* GaAgO2 (R3m): r²SCAN shifted to the HSE06 gap ordinary refractive index at 589 nm 2.33, refractive index along the c axis at 589 nm 2.39
* CdY2Cl8 (C2/m): r²SCAN+rVV10 shifted to the HSE06 gap index of refraction at 589 nm for light polarized 37° from the c-axis 1.85, index of refraction at 589 nm along a principal axis tilted 40° from a 1.92, refractive index n along [010] at λ = 589 nm 1.95
* orthorhombic CaCl2 (Pnnm): r²SCAN+rVV10 shifted to the HSE06 gap RI at 589 nm (along a) 1.67, refractive index n along [010] at λ = 589 nm 1.67, refractive index along the c axis at 589 nm 1.70 [measured: refractive index = 1.52 (at 589 nm, 298 K), refractive index = 1.605 (hydrophilite, at 589 nm)]
* C9H19NO7 (P1): r²SCAN+rVV10 shifted to the HSE06 gap 589 nm refractive index along an indicatrix axis inclined at 48° to b 1.55, n (λ = 589 nm, E along another direction 48° from b) 1.59, index of refraction at 589 nm for light polarized 34° from the c-axis 1.61
* Cu12Mo3O36S5 (Pm): r²SCAN shifted to the HSE06 gap refractive index n for 589 nm light polarised nearly normal to the b–c plane 1.98, index of refraction at 589 nm for light polarized 17° from the c-axis 2.05, 589 nm refractive index along an indicatrix axis inclined at 16° to b 2.05
* MnSeO3 (P21/c): r²SCAN+U shifted to the HSE06 gap refractive index n along [010] at λ = 589 nm 1.88, index of refraction at 589 nm along a principal axis tilted 11° from a 1.89, index of refraction at 589 nm for light polarized 24° from the c-axis 1.94
* Tl4KCl5 (Immm): r²SCAN+rVV10 shifted to the HSE06 gap RI at 589 nm (along a) 2.06, refractive index n along [010] at λ = 589 nm 2.09, refractive index along the c axis at 589 nm 2.06
* C3H5N7O7 (Pc): r²SCAN+rVV10 shifted to the HSE06 gap index of refraction at 589 nm for light polarized 44° from the c-axis 1.70, index of refraction at 589 nm along a principal axis tilted 18° from a 1.96, refractive index n along [010] at λ = 589 nm 2.04